Calculations on Mg8In in I4/mmm with BLYP yield an electronic DOS in a window of about ±0.4 eV centered on the Fermi energy of 0.402 states/eV per atom.
Calculations on a neutral Zr vacancy in Zr2Cu2Zn in P4/mbm (30-atom cell) with DFT (r2SCAN) yield an electronic DOS in a window of about ±0.4 eV centered on the Fermi energy of 0.862 states/eV per atom.
With SOGGA11, we obtain for CuRhAl3 in P3m1 an electronic DOS in a window of about ±0.4 eV centered on the Fermi energy of 0.249 states/eV per atom and a formation energy referenced to the P-3m1 phases of Cu2Al3 and Rh2Al3 of -119.8 meV per atom.
Calculations on a neutral S monovacancy (next to 3 Nb) in Nb2 Pt1 S4 Se2 in C2/m (periodic cell with 27 atoms) with mTASK yield an electronic DOS in a window of about ±0.4 eV centered on the Fermi energy of 0.225 states/eV per atom.
Calculations on Hf substituting for Ti in TiV in P4/nmm (1 in 16) with r2SCAN+SOC yield an electronic DOS in a window of about ±0.4 eV centered on the Fermi energy of 1.467 states/eV per atom.
Calculations on As2 Ca1 Ni2 Y1 in P-3m1 with DFT-LDA yield an electronic DOS in a window of about ±0.4 eV centered on the Fermi energy of 0.560 states/eV per atom.
Calculations on a neutral Ga monovacancy (next to 1 Ga and 3 N) in Al1 Ga3 N1 P3 in R3m (periodic cell with 32 atoms) with DFT (PBEsol) yield an electronic DOS in a window of about ±0.4 eV centered on the Fermi energy of 0.149 states/eV per atom.
With hybrid DFT (HSE06), we obtain for a neutral Fe vacancy in Sr3Fe2SnO9 in P-3 (45-atom cell) an electronic DOS in a window of about ±0.4 eV centered on the Fermi energy of 0.074 states/eV per atom, a DOS spin polarization near E_F of 85.54 %, a total magnetic moment per cell of 16 μB and a largest atomic spin magnetic moment of 3.352 μB.
Calculations on Li incorporated on the Si sublattice in Si1 Ta2 in I4/mcm (substituted fraction x = 1/8) with HISS yield an electronic DOS in a window of about ±0.4 eV centered on the Fermi energy of 0.411 states/eV per atom.
Calculations on Zn incorporated on the Mn sublattice in full-Heusler MnCo2Ge (substituted fraction x = 1/8) with DFT-LDA yield an electronic DOS in a window of about ±0.4 eV centered on the Fermi energy of 0.503 states/eV per atom, a DOS spin polarization near E_F of 31.36 %, a total magnetic moment per cell of 34.98 μB and a largest atomic spin magnetic moment of 2.888 μB.
With r2SCAN+D3(BJ), we obtain for a neutral Zr vacancy in ZrTaNb2 in P4/mmm (32-atom cell) an electronic DOS in a window of about ±0.4 eV centered on the Fermi energy of 1.260 states/eV per atom.
With hybrid DFT (HSE06), we obtain for Hf incorporated on the Ta sublattice (next to 4 Mo and 4 Ta) in Mo1 Ta7 in P-1 (substituted fraction x = 1/28) an electronic DOS in a window of about ±0.4 eV centered on the Fermi energy of 0.919 states/eV per atom.